[PBEsol on r2SCAN+rVV10 geometries] a free-standing (100) film of 6 cation layers cut from polar orthorhombic (Pca21) HfO2, polar axis c, 1×2 cell, bare, doped with 2 In for Hf and 1 O vacancy per 51 Å² cell, dopants in the middle layers (remark: not checked against measurements; the doped film is only metastable; includes a rearrangement of a face): In solution energy with bixbyite In2O3 as the In source and monoclinic HfO2 as the sink = 0.829 eV per In, vacuum-level step change abs(ΔE_vac(doped) − ΔE_vac(undoped)) = 0.33 eV
[RPBE on r2SCAN geometries] IrSi (No. 62), zinc interstitial defect (Zn_i) (remark: not checked against measurements): Zn defect formation energy (reference: elemental bulk Zn) = 2.15 eV
[HSE06] Ge-I, hydrogen interstitial defect (H_i), at the measured lattice, charge 0, spin 1/2, about D3d symmetry, nucleus: Ge with 4 Ge at 2.45 Å, 6.95 Å from the atom with the most spin, mean of 6 alike (remark: this charge is never the stable one; probably depends on the cell's size): Voronoi atomic spin population ρ = 0.002 electrons, l = 0 projected spin population in the atom's PAW sphere = 0.001 electrons
[harmonic transition-state theory on RPBE//rev-vdW-DF2] reaction Rh(CH2CHCHCH2)(Cp)* → Rh(CH2CHCHCH)(Cp)* + H* on Rh(111) precovered with 12.7 H per nm², 1.57 nm² cell (remark: may be too fast, as any rise to the separated fragments isn't counted): log10 of the reactive sticking probability at 300 °C, assuming no blocking by the layer = -20.0
[RPBE] substitutional selenium impurity at the Σ5 (210)[001] symmetric tilt grain boundary in face-centered cubic copper, one Se atom per 0.14 nm² of boundary, pulled along its normal at 0 K with the lateral lattice held, 30-site bicrystal 3.6 Å across at its narrowest with boundaries 12 Å apart, strain counted from the clean bicrystal's length, tension positive: normal stress σ at a strain of 0% = -5.7 GPa, normal stress σ at a strain of 3% = -1.6 GPa, normal stress σ at a strain of 6% = 1.9 GPa, normal stress σ at a strain of 9% = 2.9 GPa
[rev-vdW-DF2] clean Ni(111), ordered monolayer of the carboxylic acid C7HF5O2 (R-COOH → RCOO* + ½ H2, R = pentafluorophenyl), 3.85 molecules per nm², 2 per cell (remark: this kind of calculation missed its lab check; such changes were mostly too negative): ΔWF upon coating = 0.08 eV
[rev-vdW-DF2] MeOH adsorbed on bare Re(0001), coverage 0.95 per nm², intact (remark: the same calculation in r2SCAN+rVV10 missed its lab check): adsorption energy (negative if bound) = -0.74 eV
[harmonic transition-state theory on optB88-vdW//rev-vdW-DF2] Langmuir–Hinshelwood step Ru(CH2CHCHCH2)(CO)3* + O* → Ru(CO)3* + CH2CHCHCH2O* on the (0001) surface of Ru precovered with 10.1 O per nm², 1.59 nm² cell (remark: the same calculation in rev-vdW-DF2 missed its lab check on clean surfaces' barriers; a ligand is bound by another atom than usual; the barrier may be too low, as DFT didn't follow the whole path; a lower path may have been missed; only an estimate, as no saddle converged; may be too fast, as any rise to the separated fragments isn't counted): base-10 logarithm of the per-site forward rate constant in s⁻¹ at 200 °C and unit coverages = -7.7, base-10 logarithm of the per-site forward rate constant in s⁻¹ at 300 °C and unit coverages = -3.7, base-10 logarithm of the per-site forward rate constant in s⁻¹ at 400 °C and unit coverages = -0.8
[ωB97M-V/SMD//B3LYP-D4] second intermediate in the aqueous cleavage of the W-O bond of WO2(OH)-OWO2OH (a cluster model of WO3) by two HF, 3 further explicit waters, etchant at 1 mol/L, its parts already together, a path on which the metal first binds the new group; at this point: with the bond whole and a new group other than water on the metal: W-O Wiberg bond order (bond to the leaving group) = 0.27
[HISS] SiO2 on Si0.5Ge0.5(001) strained to Si, Si dangling bond (backed by two Si and one Ge, a centre of the Pb family) with added F near the interface, 0.9 Å into the Si0.5Ge0.5 from interface 1 (remark: one site in one model; shallow levels aren't counted; a lower structure may be missing): defect charge q stable over the whole Si0.5Ge0.5 bandgap = 0.00 e
[GGA-PBEsol] a 2-atom Bi cluster on a free monolayer of MoS2, with one top S in 16 missing, lowest form found, unreacted with the surface (remark: the same calculation in r2SCAN+rVV10 missed its lab check; the flat form isn't level): average energy per atom needed to remove all atoms of the cluster from the surface to vacuum as free atoms = 2.41 eV
[GGA-PBEsol] B_1 on Al(110) (remark: the same calculation in r2SCAN+rVV10 missed its lab check on barriers): lowest hopping diffusion barrier = 0.651 eV, second-lowest directional hopping barrier for surface diffusion = 1.083 eV
[PBEsol on HSE06 geometries] Al2O3/In0.5Ga0.5As(001) stack (As-terminated substrate), As dangling bond (backed by one As, one Ga and one In) with O in place of the As (charge 0; 1.5 Å into the In0.5Ga0.5As from the interface; nearest its centre are O at 0.0 Å, As at 1.8 Å and In at 2.1 Å) in a stack (remark: atoms' shifts narrowly missed their lab check; one small model of the interface; the alloy is an ordered stand-in): defect-induced initial-state ΔEB(As 3d) for one atom at a distance of 1.8 Å from the defect center = 0.20 eV, defect-induced initial-state ΔEB(In 3d) for one atom at a distance of 2.1 Å from the defect center = -0.24 eV, defect-induced initial-state ΔEB(As 3d) for one atom at a distance of 3.3 Å from the defect center = -0.14 eV, defect-induced chemical shift of the gallium 2p binding energy (initial state, one atom, lower-valued of 2 environments at 3.5 Å from the defect centre) = -0.18 eV, defect-induced ΔEB(Ga 2p) (initial state, one atom 3.5 Å from the defect center, higher of 2 distinct values there) = 0.25 eV, defect-induced initial-state ΔEB(In 3d) for one atom at a distance of 3.5 Å from the defect center = -0.08 eV
[HSE06 at r2SCAN's lattice] wurtzite AlN (P63mc), Ga on Al's site next to interstitial N, charge +1, Cs symmetry, local vibrational mode: the only one, mainly a stretch of N-N: harmonic frequency = 1590 cm-1
[HISS] substitutional indium (In_Hf) near the interface in an amorphous HfO2-on-In3GaZn2O8 stack, both layers amorphous, 2.1 Å into the amorphous HfO2 from interface 2, at a site bonded to 7 O (remark: one site in one model; shallow levels aren't counted): stable charge state at the VBM of amorphous In3GaZn2O8 = 1 e, q(EF = E_CBM), a-In3GaZn2O8 = -1 e
[G0W0@ωB97X-D3(BJ)//ωB97X-D3(BJ)] gaseous W(vtms)(CO)4, name: tetracarbonyl(vinyltrimethylsilane)tungsten (remark: not checked against measurements): binding energy of occupied level 1, counted from the highest, with levels of like energy grouped = 7.3 eV, binding energy of occupied level 2, counted from the highest, with levels of like energy grouped = 7.6 eV, binding energy of occupied level 3, counted from the highest, with levels of like energy grouped = 8.0 eV, binding energy of occupied level 4, counted from the highest, with levels of like energy grouped = 10.5 eV, binding energy of occupied level 5, counted from the highest, with levels of like energy grouped = 11.4 eV, binding energy of occupied level 6, counted from the highest, with levels of like energy grouped = 12.0 eV
[harmonic transition-state theory on optB88-vdW//rev-vdW-DF2] Langmuir–Hinshelwood step HCOOH* + F* → HCOO* + HF* on the (321) surface of Mo precovered with 10.8 F per nm², 1.11 nm² cell (remark: the same calculation in rev-vdW-DF2 missed its lab check on clean surfaces' barriers): base-10 logarithm of the per-site forward rate constant in s⁻¹ at 200 °C and unit coverages = 4.3, base-10 logarithm of the per-site forward rate constant in s⁻¹ at 300 °C and unit coverages = 5.6, base-10 logarithm of the per-site forward rate constant in s⁻¹ at 400 °C and unit coverages = 6.6, log10 of the reverse reaction rate per site in s⁻¹ at unit coverages and 300 °C = 5.8
[ωB97M-V/SMD//B3LYP-D4] aqueous cleavage of the Ga-O bond of Ga(OH)2(H2O)-OIn(OH)2(H2O) (a cluster model of an oxide of In, Ga, Zn or Sn, such as IGZO or ITO) by F⁻, 3 further explicit waters, etchant at 1 mol/L, a path on which the metal first binds the new group (remark: this method missed its lab check; the metal has fewer neighbors than in many solids, so may react far more easily than its film; the metal may hold too few waters; ωB97M-V's barriers on metals are below measured ones; forms with a further bridge, which can be much lower, were left out): contribution of the gas-phase electronic energy to Δ‡G at T = 25 °C = -10.4 kJ/mol, implicit solvation term in ΔG‡ (25 °C) = 40.1 kJ/mol, zero-point energy contribution to the Gibbs free energy of activation at 25 °C = -4.1 kJ/mol, thermal contribution to the activation enthalpy (excluding zero-point energy) at 25 °C = 0.5 kJ/mol, entropic barrier −TΔS‡ at 25 °C = -0.1 kJ/mol
[r2SCAN on HSE06 geometries] C (Fd-3m), Be on C's site next to O on C's site, charge +1, spin 1/2, about Cs symmetry: integrated spin density summed over all Be sites = 0.09 electrons, integrated spin density summed over all C sites = 0.90 electrons, integrated spin density summed over all O sites = 0.01 electrons
[r²SCAN] hexagonal La2O3 (No. 164), complex of a hydrogen interstitial defect and a hydrogen interstitial defect (H_i–H_i), charge 0, C2h symmetry, local vibrational mode: the 2nd highest of 4, mainly a rattling of the whole H2 molecule: fraction of the mode's kinetic energy on the other of the two defect H atoms = 0.48, kinetic energy distribution (KED) fraction for one of the two H atoms in the defect = 0.48, inclination to the c axis of the motion of the other atom of the defect's hydrogen pair = 89 degrees
[transition-state theory with Eckart tunneling on PBE0-D3(BJ)//ωB97X-D3(BJ)] gas-phase MoO2F2 + HN(CH3)2 ⟶ MoO2(N(CH3)2)F + HF (remark: the same calculation in ωB97M-V missed its lab check on rates): base-10 logarithm of the limiting high-pressure rate constant k∞ in cm³ molecule⁻¹ s⁻¹ at 100 °C = -17.4, base-10 logarithm of the limiting high-pressure rate constant k∞ in cm³ molecule⁻¹ s⁻¹ at 200 °C = -16.8, base-10 logarithm of the limiting high-pressure rate constant k∞ in cm³ molecule⁻¹ s⁻¹ at 300 °C = -16.3, base-10 logarithm of the limiting high-pressure rate constant k∞ in cm³ molecule⁻¹ s⁻¹ at 400 °C = -16.0
[r2SCAN+rVV10] vacuum-separated HfO2 (001) slab containing 6 cation planes and constructed from the non-centrosymmetric orthorhombic structure (space group Pca2_1), polar axis c, with 3 H2O taken up on each face per 26 Å² cell, faces named by its polarization as cut (remark: not checked against measurements; the film left that phase as it relaxed, and what it became depends on the search): deviation of the cation interplanar spacing d_1,2 from its bulk value (planes indexed from the surface with positive polarization charge) = 10.2 %, deviation of the cation interplanar spacing d_2,3 from its bulk value (planes indexed from the surface with positive polarization charge) = -7.8 %, deviation of the cation interplanar spacing d_3,4 from its bulk value (planes indexed from the surface with positive polarization charge) = 11.6 %, deviation of the cation interplanar spacing d_4,5 from its bulk value (planes indexed from the surface with positive polarization charge) = -7.7 %, deviation of the cation interplanar spacing d_5,6 from its bulk value (planes indexed from the surface with positive polarization charge) = 10.2 %
[PBEsol on rescaled r2SCAN geometries] TiAlN2 (No. 141), carbon trapped by the nitrogen vacancy, C next to 3 Al and 3 Ti, including the vacancy's formation, C taken from CH4 with release of H2, removed N referred to the pure element (remark: not checked against measurements): dissolution energy neglecting zero-point vibrations = 3.64 eV, ΔE_sol (with r2SCAN ZPE correction) = 3.12 eV
[r2SCAN ΔSCF on r2SCAN+rVV10 geometries] ZrO2(-111) (monoclinic, hydroxylated, bridging OH at 4.5 nm⁻²), surface Zr atom (bonded to 6 O, and to F of the adsorbate; 1.5 Å below the adsorbate-free surface's top heavy atom; one of 2 alike) beside intact adsorbed SiF4, coverage 0.75 per nm² (remark: its lab check passed, but had no case like this; its calibration, in a metal, may not carry over; a bond of the surface opens; less sure for a transition metal in a compound): binding energy Eb of the zirconium 3d5/2 level with respect to the vacuum level of the surface without adsorbates (calibrated to one measured line) = 186.30 eV
[r2SCAN+rVV10//rev-vdW-DF2] elementary step CH3C(CH2)N* → CH3C(CH)N* + H* on the Al/Cu-terminated θ-CuAl2(101) surface (remark: not checked against measurements; the surface itself rearranges): reaction energy E_rxn, non-interacting separate adsorbates = -0.16 eV
[r2SCAN+rVV10] one Cl atom on free-standing graphene with a single C vacancy whose 3 rim atoms are replaced by N, where it lands: wavenumber of the guest's highest vibration in the harmonic approximation (sheet immobilised) = 263 cm-1, 2nd highest harmonic vibrational frequency of the guest (sheet fixed) = 136 cm-1, 3rd highest guest harmonic frequency in the rigid-membrane approximation = 131 cm-1
[r2SCAN molecular dynamics] pristine MgO(100), one impact of a neutral 25 eV Ar atom, incident along the normal, on a line that passes 1.09 Å from O at the top and 1.11 Å from Mg at the top, slab at 0 K (remark: the total energy wasn't well conserved; one trajectory, not a mean): E_kin of the remaining atoms at the final time step (249 fs) = 6.43 eV, potential-energy increase ΔEp in the final frame, at 249 fs = 7.56 eV, energy dissipated by the damping representing the surrounding solid by the end of the 249 fs run = 4.88 eV
[HSE06 (partly with r2SCAN force constants) + T-matrix and Boltzmann transport] zinc-blende AlP (No. 216), zinc interstitial defect (Zn_i), charge +2, no free-carrier scattering (remark: the same calculation in r2SCAN missed its lab check on dopants that give free carriers; the defect's scattering is probably a little low): number density of defects degrading the 300 K lattice thermal conductivity by 10% = 4.4e+18 cm⁻³, number density of defects degrading the 300 K lattice thermal conductivity by 50% = 6.1e+19 cm⁻³
[RPBE on r2SCAN geometries] Ru2Al3 (I4/mmm), Cr migration by the vacancy mechanism, on Ru's site, paired with a vacancy of Ru (remark: the same calculation in r2SCAN missed its lab check; an upper bound): Q at fixed vacancy concentration = 2.84 eV
[r2SCAN on HSE06 geometries] 4H-SiC, technetium-for-silicon substitution (Tc_Si), 4H polytype, charge +1, spin 1, on the quasi-cubic site of Si, about C3v symmetry, nucleus: C with 3 Si at 1.90 Å and 1 Tc at 1.99 Å, 1.99 Å from the atom with the most spin: Voronoi atomic spin population ρ = 0.042 electrons
[GGA-PBEsol] hydroxylated α-Al2O3(0001) surface with 15.3 bridging OH groups per nm², band of the bend of OH bonded to three Al (the lower in wavenumber of 2 such; one mode per cell) at the reacting site after the step O-SiMe3* + Al2Me6 → O-Al2Me5* + SiMe4 (earlier: SiMe3(NMe2) binds at O-H and loses NMe2 as HNMe2), 1.4 nm² cell (remark: not checked against measurements; the product may have lower forms; less sure, as it couples to atoms that were held): per-cell infrared absorption intensity for light polarized normal to the surface = 8.6 km/mol
[HSE06] interstitial hydrogen in amorphous SnO2, Fermi level at the conduction band minimum, against ½H2 (remark: a learned potential made the glass; not checked against measurements): spread (σ) between samples of the formation energy at the lowest-energy site, charge state +1 = 0.12 eV, sample-to-sample spread (1σ) in the formation energy at the most stable site for charge -1, taking only the hydride form for charge -1 = 0.23 eV